Simulation summary

compound & symmetry & system & method & remark & result \\
\hline
gas-phase CH4 activation by RuCl2(CO)2 through oxidative addition to yield RuH(CH3)Cl2(CO)2 & - & - & PW6B95-D3(BJ)//ωB97X-D3(BJ) & the same calculation in ωB97M-V missed its lab check on activation energies; a lower saddle may exist & transition-state enthalpy at 298 K (relative to the separated reactants, singlet path, step 2 of 2) 133.2 kJ/mol \\
gas-phase ion-pair formation e⁻ + GaMe2(NC4H8) → GaMe2⁻ + NC4H8⁺ (rearranged) + e⁻ & - & ligand: pyrrolidino & CCSD(T)//ωB97X-D3(BJ) & not checked against measurements & thermochemical threshold energy at 0 K 7.71 eV \\
h-BN & - & B-on-N antisite defect complexed with a N-on-B antisite defect, at the measured lattice, charge 0, C1 but nearly Cs symmetry, local vibrational mode: the only one, shared by the defect's B and N & PBEsol & - & harmonic wavenumber (96-site cell, one k-point) 1643 cm-1 \\
hydrogen interstitial defect in amorphous In-Sn-Zn oxide of metal composition In:Sn:Zn = 3:1:2 & - & N = 145 atoms, sample 3 & HSE06 (relaxed in HSE06) & a learned potential made the glass; the activation energy is too high, to judge by measurements on In-Ga-Zn oxides & long-range migration barrier from the deepest site (charge +1) 1.16 eV \\
amorphous InGaZnO_x (In/Ga/Zn molar ratio 2/3/1) & - & O atom (bonded to 1 In, 2 Ga and 1 Zn; 3.85 Å from the defect) at interstitial H (charge +1; as a hydroxyl; nearest metals Ga at 2.4 Å, Ga at 2.6 Å, In at 2.7 Å, Ga at 2.8 Å and Ga at 3.0 Å) & r²SCAN & not checked against measurements; a learned potential made the glass; without the cell's charged background, about 0.2 eV higher per unit of positive charge; with the core hole its sign may differ & initial-state O 1s binding-energy shift (relative to its element's mean in the defect-free film) 0.32 eV; initial-state O 1s binding-energy shift (relative to the same atom without the defect) 0.14 eV \\
ferroelectric LiNbO$_{3}$ & No. 161 & Ir at the Li position & HSE06 & - & emission width at 300 K (electron capture at charge +3) 0.65 eV \\
amorphous In$_{2}$O$_{3}$ & - & O atom (neighbours In at 2.08 Å (which has 5 O), In at 2.17 Å (6 O), In at 2.20 Å (6 O), In at 2.58 Å (6 O)), no defects, quench #5, broadening = 1 eV, energy calibrated to expt. ZnO peak & r2SCAN with a full core hole & such values missed their lab check; a learned potential made the glass & onset of the O K-edge absorption (where the cross-section reaches 0.25 Mb) 531.32 eV; centroid of the O K-edge absorption (over 528 to 548 eV) 537.83 eV; peak energy of the O K-edge absorption (1st of 2 peaks) 533.5 eV; peak energy of the O K-edge absorption (2nd of 2 peaks) 537.9 eV \\
bare Co(0001) & - & ordered monolayer of the phosphonic acid C12H11O3P (R-PO(OH)2 → RPO3H* + ½ H2, R = biphenyl-4-yl), 3.17 molecules per nm², 1 per cell & rev-vdW-DF2 & this kind of calculation missed its lab check & monolayer thickness (from the uncoated surface's top atom to the molecules', not counting H) 9.1 Å \\
α-cristobalite SiO2(101) with 4.9 single silanols per nm² & - & reaction O-AlEt2* + H2 → O-AlHEt* + C2H6 (co-reactant's ligand exchange; following O-H* + AlEt3 → O-AlEt2* + C2H6; the grafted Al is bonded to one O and one OH of the surface), 1.63 nm² cell & HSE06-D3(BJ)//r2SCAN+rVV10 & not checked against measurements & adsorption energy before reaction (negative if bound) -0.09 eV; reaction energy (from the separated reactants to the separated products) -0.27 eV; reaction energy (from the separated reactants to the separated products, at the best site found) -0.45 eV; reaction energy (from the separated reactants to the adsorbed products, before desorption) 0.04 eV \\
GaN & - & Be at the Ga position complexed with F at an interstitial site, charge -1, spin 1/2, about Cs symmetry, nucleus: Ga with 4 N at 1.92 to 1.96 Å, 1.92 Å from the atom with the most spin, mean of 2 alike & r2SCAN on HSE06 geometries & - & quadrupole coupling eQVzz/h of ⁶⁹Ga 19.9 MHz; net spin on the atom (in its Voronoi cell) -0.005 electrons \\
SiH$_{2}$I$_{2}$* dissociation to SiH$_{2}$I* + I* on the (112) face of Si-terminated tetragonal WSi$_{2}$ carrying 4.8 CH$_{3}$ per nm² & - & periodic surface cell of 1.24 square nanometres & optB88-vdW//rev-vdW-DF2 & the same calculation in rev-vdW-DF2 missed its lab check on clean surfaces' barriers; the surface itself rearranges; the barrier may be too high, as the path starts above the reactants' lowest state; the layer rearranges into a higher form than its reference, and a lower one may exist & reverse activation barrier from the separately adsorbed products 1.27 eV \\
La at a Σ = 7 (321)[$\bar{1}$11] symmetric tilt boundary in BCC Mo & - & Γ = 1/0.93 atoms/nm² & PBEsol & the same calculation in r2SCAN missed its lab check & segregation energy from a substitutional site in bulk Mo (negative if bound) (most stable site) -2.24 eV \\
ZnO(10$\bar{1}$0)-supported Fe_4 (clean surface, wurtzite phase) & - & minimum-energy piled-up or vertical arrangement & r2SCAN+rVV10 & - & shortest Fe-Fe distance within the cluster 2.33 Å; shortest distance to a surface O atom 1.92 Å; net Bader charge on the cluster 0.94 e; net Hirshfeld spin moment on the cluster 13.6 μB; adhesion energy against the free cluster frozen in this shape (positive if bound) 5.01 eV \\
non-crystalline SiO$_{2}$ with 1 mol of OH per 6 mol of Si (simulation cell Si$_{36}$O$_{75}$H$_{6}$) & - & reaction Si-OH + H2S → Si-SH + H2O of one molecule with one Si-OH bond, at one 1.61 Å bond selected for a low transition-state energy, attacked Si coordinated by 4 O, leaving O by 1 H and 1 Si, Si–O–H angle 125° & r2SCAN+rVV10 & the glass is a bond-switching model; the highest of 2 saddles & zero-point correction to the transition-state energy (relative to the free gas and the empty glass) 0.05 eV \\
AbbA BcA-stacked parallel CdCl$_{2}$-on-GaSe heterobilayer & - & bottom-up stacking notation, uppercase anions, strained into a commensurate 1×1 cell & rev-vdW-DF2 & not checked against measurements & electrostatic potential step (vacuum above minus below) 36.5 mV; interlayer shear mode of rigid layers 14.0 cm-1; interlayer breathing mode of rigid layers 28.2 cm-1 \\
a 6-atom Pd cluster on monolayer MoTe2 & - & lowest form found, unreacted with the surface & HSE06+D3(BJ)//r2SCAN+rVV10 & the same calculation in r2SCAN+rVV10 missed its lab check; rests on an intact structure that is metastable against reacting with the surface & energy to split into adsorbed clusters of 4 and 2 atoms 0.55 eV \\
[As(C$_{2}$O$_{4}$)(OH)$_{2}$]− in water & - & seesaw, singlet, ligand bound by 2 carboxyl O; ligand, in any protonation state: oxalate & ωB97M-V/SMD//B3LYP-D4 with no outer waters & - & HOMO energy -9.544 eV; LUMO energy (may be a diffuse state) 1.033 eV; continuum solvation energy -298.1 kJ/mol; dipole moment (about the center of mass) 14.29 D \\
aqueous [Sn(NH$_{2}$OH)(H$_{2}$O)$_{4}$]²⁺ ion & - & roughly square pyramidal, singlet, ligand bound by 1 O on N, protonated at amine N; ligand, in any protonation state: hydroxylamine & ωB97M-V/SMD//B3LYP-D4 with 12 explicit outer waters & - & total intrinsic atomic orbital charge on the outer waters 0.47 e \\
normal Si–O bond close to the interface of HfO$_{2}$/SiO$_{2}$ on Si(110) & - & 1.0 Å into the amorphous SiO2 from interface 1, the upper (110) face of Si against SiO2, total charge 0, reaction: among the atoms of Si-O + H2, a step that breaks H-H and forms O-H and Si-H & RPBE & one path at one site in one model; a more direct path may be much lower; may include a change elsewhere in the stack; the reactants have a lower arrangement; not checked against measurements & forward barrier 1.05 eV \\
a-Ta$_{2}$O$_{5}$ & - & one Kr atom, at one cell's bottleneck, in a ring of 6 Ta and 6 O atoms, centred 1.67 Å from the nearest atom of the undisturbed glass, closest contact Kr to O 2.55 Å, at the transition state & r2SCAN+rVV10 & a learned potential made the glass; bonds of the glass change; the energy may include a settling of the glass & Bader charge of Kr 0.05 e; largest displacement of an atom of the glass 1.02 Å; strain energy of the glass 1.99 eV \\
InGaZnO$_{4}$ (amorphous, quench rate = 3 K/ps) & - & In atom (neighbours O at 2.02, 2.02, 2.07 and 2.16 Å; nearest metal Ga at 2.99 Å; 2.36 Å from the defect) at an O vacancy (charge +2; the missing O was bonded to 2 In, 1 Ga and 1 Zn; nearest metals Zn at 2.3 Å, Ga at 2.3 Å, In at 2.4 Å, In at 2.4 Å and Zn at 3.7 Å) & LAK ΔSCF on r2SCAN geometries & not checked against measurements; a learned potential made the glass; without the cell's charged background, about 0.2 eV higher per unit of positive charge & core-level In 3d binding-energy shift (relative to its element's mean in the defect-free film) 0.28 eV \\
surface reaction Ir(hfac)(CO)$_{2}$* -> Ir(hfac)(CO)* + CO* over the (111) facet of Ir precovered with 11.2 Al per nm² & - & 1.61 nm² cell, hfac: hexafluoroacetylacetonate & rev-vdW-DF2 & this method missed its lab check on clean surfaces' barriers; the surface itself rearranges; the search may have missed a lower arrangement of the layer & energy of the transition state relative to the gas-phase reactant -4.84 eV \\
ZrB$_{2}$ & No. 191 & $\mathrm{F_{i}}$ diffusion & r²SCAN & not checked against measurements & migration barrier for diffusion in three dimensions (without zero-point energy) 1.55 eV; migration barrier for diffusion in three dimensions (with zero-point energy) 1.52 eV \\
cubic SrTiO3 (Pm-3m) with Ce on 6.25% of the Sr sites (1.0×10²¹ cm⁻³) & - & periodic array of neutral dopants, at the undoped r2SCAN lattice, no spin-orbit coupling & TASK on r2SCAN geometries & the same calculation in HSE06 missed its lab check; forms that distort the whole host were lower & optical effective mass (undoped host with as many electrons in rigid bands) 0.761 m_e; unscreened plasma energy (undoped host with as many electrons in rigid bands) 1.38 eV \\
AlCpI2 adsorbed on Al-terminated D023-ZrAl3(110) & - & - & RPBE//rev-vdW-DF2 & the same calculation in rev-vdW-DF2 missed its lab check; some starts fell apart, so it may be short-lived & adsorption energy (negative if bound) -1.09 eV; formation energy (against Al(s), CH4(g), HI(g) and H2(g)) 3.53 eV \\
near-interface oxygen vacancy in the a-Al$_{2}$O$_{3}$/ZnO(11$\bar{2}$0) stack & - & at a depth of 1.7 Å in amorphous Al$_{2}$O$_{3}$ from interface 1, 3-fold coordinated by Al & r²SCAN & one site in one model; one charge is only metastable; the same calculation in HSE06 missed its lab check & transition level above valence band of ZnO (+1/0) 1.89 eV \\
anatase TiO$_{2}$(001) hydroxylated to 4.7 terminal OH groups/nm² & - & surface Ti atom (bonded to 6 O; 1.4 Å below the adsorbate-free surface's top heavy atom; one of 2 alike) beside intact adsorbed HfF4, adsorbed at an areal density of 0.78/nm² & r2SCAN ΔSCF on r2SCAN+rVV10 geometries & its lab check passed, but had no case like this; the real surface's full reconstruction is left out; its calibration, in a metal, may not carry over; less sure for a transition metal in a compound & core-level Ti 2p3/2 binding energy (from the vacuum level of the adsorbate-free surface, calibrated to one measured line) 463.42 eV \\
amorphous In-Ga-Zn oxide (In:Ga:Zn = 4:2:3) & - & Ga atom (neighbours O at 1.85, 1.94, 1.98 and 2.09 Å; H at 1.69 Å; nearest metal Zn at 2.82 Å; 1.69 Å from the defect) at an O vacancy holding one H (charge 0; as H on metal; the missing O was bonded to 2 In and 1 Zn; nearest metals Zn at 1.9 Å, In at 1.9 Å, In at 2.9 Å, In at 2.9 Å and Ga at 3.2 Å) & HSE06 on r2SCAN geometries & a learned potential made the glass; this form is never the stable one in HSE06 & net s spin on the atom (in its PAW sphere) 0.014 electrons; net p spin on the atom (in its PAW sphere) 0.021 electrons; net d spin on the atom (in its PAW sphere) 0.007 electrons \\
amorphous InGaZnO_x (In/Ga/Zn molar ratio 1/4/1) & - & Ga atom (bonded to 5 O at 1.84 to 2.22 Å), undefected host, quenched structure no. 4 & r2SCAN with semicore states & such values missed their lab check; a learned potential made the glass & quadrupole coupling C_Q of ⁷¹Ga -6.8 MHz \\
reaction Co(acac)2* + H* → Co(acac)* + Hacac* on Si-terminated CoSi2(111) precovered with 8.1 H per nm² & - & 1.49 nm² cell, Hacac: acetylacetone (enol), acac: acetylacetonate & rev-vdW-DF2 & this method missed its lab check on clean surfaces' barriers; the layer has a lower arrangement that the search missed; the barrier may be too high, as the path starts above the reactants' lowest state; DFT didn't follow the whole path; the clean surface's cell may differ in width; the clean surface's value is doubtful & energy of the transition state less that on the clean surface, both relative to the gas 0.00 eV \\
C & No. 227 & N at a substitutional site complexed with Si at a substitutional site, charge -1, Cs symmetry, atom: the defect's N, with 2 C and 1 Si as neighbours & r²SCAN & - & on-site force constant (stiffest axis, with all other atoms held) 67.2 eV/Å²; on-site force constant (middle axis, with all other atoms held) 65.4 eV/Å²; on-site force constant (softest axis, with all other atoms held) 18.6 eV/Å² \\
hcp Ru Σ7 (21$\bar{3}$0)[0001] symmetrical tilt grain boundary with Sb impurity & - & Γ = 1/0.61 atoms/nm² & RPBE & only its sign in r2SCAN was checked against measurements; the host has moments that may be an artifact & Rice-Wang change in the work of separation per solute atom (negative if embrittling) (solute at its most stable site on either fracture surface) -1.85 eV \\